Q: What does binary-encounter-Bethe (BEB) theory on G0W0 levels//ωB97X-D3(BJ) give for gaseous AlMe2(NCO) (name: (isocyanato)dimethylaluminium) (remark: not checked against measurements)?
A: The total ionisation cross section σ_ion for 12 eV electrons is 0.292 Å², the total ionisation cross section σ_ion for 15 eV electrons is 1.51 Å², the total ionisation cross section σ_ion for 20 eV electrons is 4.64 Å², the total ionisation cross section σ_ion for 30 eV electrons is 9.21 Å², the total ionisation cross section σ_ion for 50 eV electrons is 13.0 Å² and the total ionisation cross section σ_ion for 70 eV electrons is 13.8 Å².

Q: What does binary-encounter-Bethe (BEB) theory on G0W0 levels//ωB97X-D3(BJ) give for gaseous InCl2(hfac) (name: dichloro(hexafluoroacetylacetonato)indium) (remark: not checked against measurements)?
A: The total ionisation cross section σ_ion for 12 eV electrons is 0.128 Å², the total ionisation cross section σ_ion for 15 eV electrons is 1.93 Å², the total ionisation cross section σ_ion for 20 eV electrons is 6.25 Å², the total ionisation cross section σ_ion for 30 eV electrons is 14.4 Å², the total ionisation cross section σ_ion for 50 eV electrons is 23.1 Å² and the total ionisation cross section σ_ion for 70 eV electrons is 26.2 Å².